According to HSE06 on r2SCAN geometries, substitutional N on the Si site at the (4,2) single Shockley stacking fault on the (0001) plane in hexagonal silicon carbide (P63mc, #186) (6H, Zhdanov sequence towards the Si face, q = +1) (remark: not checked against measurements) has a segregation energy (on the site nearest the fault plane, negative if bound, from the side of the polar fault on which the guest's energy is lower) of 0.106 eV and a segregation energy (on the lowest site near the fault, negative if bound, from the side of the polar fault on which the guest's energy is lower) of 0.054 eV.

According to r2SCAN with half a core hole, the mean spectrum of 8 random O atoms in low-density amorphous InGaZnO4 (5.53 g/cm³) (pristine, quenched model 2, 1 eV broadening, energies calibrated against the measured ZnO peak) (remark: not checked against measurements; a learned potential made the glass) has a peak cross-section of the O K-edge absorption (1st of 3 peaks) of 0.99 Mb, a peak cross-section of the O K-edge absorption (2nd of 3 peaks) of 0.85 Mb and a peak cross-section of the O K-edge absorption (3rd of 3 peaks) of 0.47 Mb.

At the ωB97X-D3(BJ) level, the reactant-complex minimum on the gas-phase potential energy surface for SiCl3(CH2CH2CH3) + Si(OH)(OSiH3)3 → SiCl2(OH)(CH2CH2CH3) + SiCl(OSiH3)3 (singlet; second reactant: a molecular model of a lone silanol; surface modeled: silica) shows an entropy at 298 K and 1 bar relative to the separated reactants of -191.1 J/(mol K) and a total Hirshfeld charge on the first reactant's atoms of 0.10 e.

At the HSE06-D3(BJ)//r2SCAN+rVV10 level, the reaction NH3(g) → NH2* + H* (dissociative adsorption; NH2 goes to the Al adatom and H to the N rest atom) at an adatom and the nearest rest atom (bare Al and bare N) on clean AlN(000-1) with a 2×2 Al-adatom reconstruction (surface cell area 1.00 nm²) (remark: r2SCAN+rVV10 missed its lab check on barriers) shows an activation barrier (from the adsorbed state) of 0.38 eV, a transition-state energy (relative to the separated reactants) of -1.52 eV and a reverse barrier of 1.72 eV.

According to r2SCAN, a near-interface Si dangling bond backed by three O, SiO2 on Si0.75Ge0.25(001) strained to Si (3.6 Å into the amorphous SiO2 from interface 2, total charge 0, reaction: Si-H + HCl → Si-Cl + H2) (remark: one path at one site in one model; only H's modes are counted; not checked against measurements) has a zero-point correction to the forward barrier (with hydrogen) of -0.076 eV, a zero-point correction to the forward barrier (with deuterium) of -0.054 eV, a zero-point correction to the reverse barrier (with hydrogen) of -0.012 eV, a zero-point correction to the reverse barrier (with deuterium) of -0.009 eV, a zero-point correction to the reaction energy (with hydrogen) of -0.064 eV and a zero-point correction to the reaction energy (with deuterium) of -0.045 eV.

At the HSE06 on r2SCAN geometries level, a Zn atom (bonded to 4 O at 1.90 to 1.98 Å) in amorphous In-Ga-Zn-O (In:Ga:Zn = 1:4:1) (quenched structure 2, no defects) (remark: such values missed their lab check; a learned potential made the glass) shows a quadrupole coupling C_Q of ⁶⁷Zn of 14.7 MHz.

According to ωB97M(2)//PBE0-D3(BJ), the gas-phase reaction Al(CH3CH(CH3)O)Cl2 → AlHCl2 + CH3C(CH3)O (remark: not checked against measurements) has a reaction enthalpy at 298 K of 175.2 kJ/mol.

At the r2SCAN+rVV10 level, the reaction aniline → NHPh* + H* (by N-H scission, opening one of the surface's Si-Si bonds) on Si(100)-(2×1) with one Si–NH2 and one Si–H per dimer and all Si–NH2 sites along the same edge of the row (1.18 nm² surface unit cell) (remark: not checked against measurements) shows a reaction energy (from the separated reactants to the adsorbed products) of -0.68 eV.

At the HSE06 ΔSCF level, a Zn atom (bonded to 4 O at 1.93 to 2.16 Å; 2.2 Å from the defect's centre; 6.8 Å into the amorphous InGaZnO4 from the interface) at an O vacancy (charge 0; 6.5 Å into the amorphous InGaZnO4 from the interface) in a stack of amorphous HfO2/amorphous InGaZnO4 heterostructure (remark: atoms' shifts narrowly missed their lab check; one small model of the interface) shows a core-level Zn 2p binding-energy shift (relative to the mean line inside the amorphous InGaZnO4 without the defect) of 0.46 eV.

According to r2SCAN+rVV10, an Mg adatom on free-standing bicrystalline graphene with a pentagon-heptagon tilt boundary, θ = 21.8° (as adsorbed) (remark: the spin state depends on the k-mesh) has a Hirshfeld moment of Mg of 0.83 μB and a net spin moment of 1.72 μB.

According to ωB97M-V//ωB97X-D3(BJ), SiCl2BrI⁻(g) → SiClBrI(g) + Cl⁻(g) (remark: not checked against measurements) has a dissociation energy at 0 K of 2.29 eV.

According to ωB97M-V//ωB97X-D3(BJ), the gas-phase ion-pair formation e⁻ + SiMeBr → SiMe⁺ + Br⁻ + e⁻ (remark: not checked against measurements) has a thermochemical threshold energy at 0 K of 7.42 eV.